According to HSE06+D3, trigonal Mg<sub>2</sub>CsSbTe (P-3m1) has a net spin moment of 0.00 Bohr magnetons per atom.
According to r2SCAN+rVV10, monoclinic HfTeSe (C2/m) has a net spin moment of 0.00 Bohr magnetons per atom.
At the DFT-HSE06 level, monoclinic Al<sub>2</sub>GeO<sub>5</sub> (C2/c) shows a net spin moment of 0.00 Bohr magnetons per atom.
At the DFT-r2SCAN level, Al₃CuSm (P4/nmm) (remark: 4f moments left out) shows a net spin moment of 0.02 Bohr magnetons per atom.
At the DFT-r2SCAN level, tetragonal Pt<sub>3</sub>Fe<sub>5</sub> (P4/mmm) shows a net spin moment of 1.88 Bohr magnetons per atom.
At the DFT-r2SCAN level, orthorhombic AlNdCaO<sub>4</sub> (Cmmm) (remark: 4f moments left out) shows a net spin moment of 0.00 Bohr magnetons per atom.
According to DFT-r2SCAN, cubic SnNiFe (F-43m) has a net spin moment of 1.29 Bohr magnetons per atom.
According to DFT-r2SCAN, Sc15HfO24 (R-3) has a net spin moment of 0.00 Bohr magnetons per atom.